First-principles data

Task: estimate the DFT-PBEsol result for VWSi$_4$ (No. 65).
Answer: density of states N(E) averaged over approximately E$_F$ ± 0.2 eV 0.328 states/eV per atom, arithmetic mean of the Voigt and Reuss shear moduli 168.4 GPa, Hill-averaged Young's modulus 396.4 GPa, Poisson's ratio ν$_H$ in the Hill approximation 0.177, speed of sound (longitudinal, polycrystalline) 7.638 km s⁻¹ and polycrystalline shear wave velocity 4.784 km s⁻¹

Q: What does DFT-PBEsol give for a (11$\bar{2}$0)-oriented surface of HfZrCN (No. 160) (4.9 Å thick film)?
A: The density of states N(E) averaged over approximately E$_F$ ± 0.2 eV is 0.390 states/eV per atom.

Q: What does WC give for TiAl$_4$ (No. 12)?
A: The density of states N(E) averaged over approximately E$_F$ ± 0.2 eV is 0.499 states/eV per atom.

Task: estimate the DFT-r2SCAN result for a (10$\bar{1}$1)-oriented surface of NaIn$_2$ (No. 191) (13.8 Å thick film).
Answer: density of states N(E) averaged over approximately E$_F$ ± 0.2 eV 0.415 states/eV per atom

Q: What does DFT-PBEsol give for an atomically thin sheet of 2H-LaBr$_2$ (2-layer)?
A: The density of states N(E) averaged over approximately E$_F$ ± 0.2 eV is 1.460 states/eV per atom.

Task: estimate the DFT-PBEsol result for a (110)-oriented surface of CsCl-type MnPd (8.7 Å thick film) (remark: not the ground state).
Answer: density of states N(E) averaged over approximately E$_F$ ± 0.2 eV 0.560 states/eV per atom and spin polarization near the Fermi level -44.92 %

Task: estimate the DFT (LDA) result for the (101) surface of Ti4NbRu5 (P4/m) (8.4 Å film).
Answer: density of states N(E) averaged over approximately E$_F$ ± 0.2 eV 0.778 states/eV per atom

Q: What does DFT-r2SCAN give for a (11$\bar{2}$0)-oriented surface of MnCo (No. 187) (6.1 Å thick film) (remark: doubtful)?
A: The density of states N(E) averaged over approximately E$_F$ ± 0.2 eV is 1.747 states/eV per atom.